Computed values

r²SCAN+U gives Na2MoF5 (C2/c) an effective density of states for holes at T = 300 K of 9.1e+20 per cm³ and a ΔE to next VB (same spin) of 0.00 eV. r²SCAN+rVV10 predicts that C<sub>14</sub>H<sub>20</sub>CuN<sub>10</sub>O<sub>8</sub> (P-1) has an effective density of states for holes at T = 300 K of 5e+20 per cm³, a ΔE to next VB (same spin) of 0.02 eV and a ΔE to VB top of opposite spin of 0.05 eV. r²SCAN+U gives UNa<sub>3</sub>I<sub>2</sub>Cl<sub>6</sub> (C2/m) an effective density of states for holes at T = 300 K of 1.1e+21 per cm³, a ΔE to next VB (same spin) of 0.00 eV and a ΔE to VB top of opposite spin of 0.01 eV. r²SCAN+U gives NiTlNaF<sub>6</sub> (P-31c) an effective density of states for holes at T = 300 K of 2.3e+21 per cm³, a ΔE to next VB (same spin) of 0.00 eV and a ΔE to VB top of opposite spin of 0.15 eV. r²SCAN+rVV10 predicts that Ag2PuCl6 (P21/c) has an effective density of states for holes at T = 300 K of 3.3e+20 per cm³, a ΔE to next VB (same spin) of 0.00 eV and a ΔE to VB top of opposite spin of 0.04 eV. r²SCAN+U gives MnCaLiF<sub>6</sub> (C2/c) an effective density of states for holes at T = 300 K of 4.5e+20 per cm³, a ΔE to next VB (same spin) of 0.00 eV and a ΔE to VB top of opposite spin of 2.43 eV. r²SCAN+U gives V<sub>3</sub>P<sub>4</sub>O<sub>16</sub> (P2<sub>1</sub>/c) an effective density of states for holes at T = 300 K of 5e+20 per cm³, a ΔE to next VB (same spin) of 0.00 eV and a ΔE to VB top of opposite spin of 1.18 eV. r²SCAN predicts that Fe<sub>4</sub>P<sub>6</sub>ON<sub>12</sub> (I-43m) has an effective density of states for holes at T = 300 K of 7.4e+20 per cm³, a ΔE to next VB (same spin) of 0.00 eV and a ΔE to VB top of opposite spin of 0.08 eV.